First-principles data

Calculations on a Ti2Cr2C3(001) slab in C2/m, monoclinic (t_film = 4.8 Å) with mBEEF (remark: doubtful: the cells may be in different spin or electronic states, so their differences needn't come from the stated change) yield a work function Φ of 4.2 eV.
With r2SCAN+SOC, we obtain for a Pt3Te8(0001) slab in R-3, rhombohedral (t_film = 7.2 Å) a work function Φ of 4.8 eV.
Calculations on a Ti2Cr(101) slab in I4/mmm, tetragonal (t_film = 8.7 Å) with r2SCAN+rVV10 yield a work function Φ of 3.6 eV.
Calculations on a Pd3Se2(100) slab in Cmcm, orthorhombic (t_film = 3.6 Å) with PBEsol yield a work function Φ of 4.8 eV.
Calculations on a Hf2WSi2(100) slab in P4/mbm, tetragonal (t_film = 6.6 Å) with PBEsol yield a work function Φ of 4.2 eV.
With HSE06+D3(BJ), we obtain for an isolated sheet of HfSbTe4 in C2/m, monoclinic (1 monolayer) a work function Φ of 5.4 eV.
With PBEsol, we obtain for a Lu3Ru2Ge3(110) slab in Cmcm, orthorhombic (t_film = 7.8 Å) a work function Φ of 3.6 eV.
With r²SCAN, we obtain for an IrPtGe2(010) slab in P21/m, monoclinic (t_film = 5.5 Å) a work function Φ of 4.8 eV.